DFT results

r²SCAN gives the (101̄0) surface plane of Hf₂AlB₆ [P6/mmm] (13.9 Å film) a ⟨d_NN⟩ of 1.974 Å, a distance between the top and bottom atomic planes of the slab of 12.45 Å and a smallest interatomic separation of 1.672 Å. GGA-PBEsol gives a (0001) film of Ni2Sn3 (about 11 Å thick, with Au for the outermost Ni) a ⟨d_NN⟩ of 2.528 Å, a height difference Δz between the highest and lowest atoms of 10.65 Å and a d_NN between a substituted site and the rest of the film of 2.560 Å. r²SCAN predicts that the (100) surface plane of LaZr₂Ga₂ [I4/mmm] (4.3 Å film) has a ⟨d_NN⟩ of 2.686 Å, a distance between the top and bottom atomic planes of the slab of 2.201 Å and a smallest interatomic separation of 2.481 Å. GGA-PBEsol gives a thin (101̄0)-oriented layer of BaSr₂Au₆ (about 7 Å thick ({11-20} on the underlying hexagonal axes), with Pt for the outermost Au) a ⟨d_NN⟩ of 2.805 Å, a height difference Δz between the highest and lowest atoms of 4.452 Å and a d_NN between a substituted site and the rest of the film of 2.594 Å. GGA-PBEsol gives a thin (010)-oriented layer of ScHfAu₄ (about 9 Å thick ({100} on the underlying tetragonal axes), with Hg for the outermost Au) a ⟨d_NN⟩ of 2.806 Å, a height difference Δz between the highest and lowest atoms of 7.728 Å and a d_NN between a substituted site and the rest of the film of 2.901 Å. r²SCAN gives the (112̄0) surface plane of BaCaAs₂ [P6̄m2] (7.1 Å film) a ⟨d_NN⟩ of 2.853 Å, a distance between the top and bottom atomic planes of the slab of 4.968 Å and a smallest interatomic separation of 2.471 Å. GGA-PBEsol gives the (110) surface plane of Fe₂GeSi [P4/mmm] (7.9 Å film) a ⟨d_NN⟩ of 2.364 Å, a distance between the top and bottom atomic planes of the slab of 6.478 Å and a smallest interatomic separation of 2.333 Å. HSE gives the (010) surface plane of Cd₂HgS₃ [Cmc2₁] (3.6 Å film) a ⟨d_NN⟩ of 2.461 Å, a distance between the top and bottom atomic planes of the slab of 1.732 Å and a smallest interatomic separation of 2.460 Å. HSE gives the (100) surface plane of In₃Al₂Sb₅ [I4̄m2] (6.8 Å film) a ⟨d_NN⟩ of 2.750 Å, a distance between the top and bottom atomic planes of the slab of 5.178 Å and a smallest interatomic separation of 2.661 Å. GGA-PBEsol gives the (100) surface plane of UIr₂Ge₂ [P4/nmm] (8.3 Å film) (remark: not the ground state) a ⟨d_NN⟩ of 2.533 Å, a distance between the top and bottom atomic planes of the slab of 6.968 Å and a smallest interatomic separation of 2.420 Å. GGA-PBEsol gives the (112̄0) surface plane of GdPtP [P6̄m2] (4.1 Å film) a ⟨d_NN⟩ of 2.518 Å, a distance between the top and bottom atomic planes of the slab of 2.200 Å and a smallest interatomic separation of 2.365 Å. r²SCAN+D3(BJ) gives a 2D form of tolbachite (CuCl₂) [C2/m] (1 layer) a ⟨d_NN⟩ of 2.278 Å, a height difference Δz between the highest and lowest atoms of 2.736 Å, a unit-cell edge length a of 3.296 Å and a b-axis length of 6.746 Å.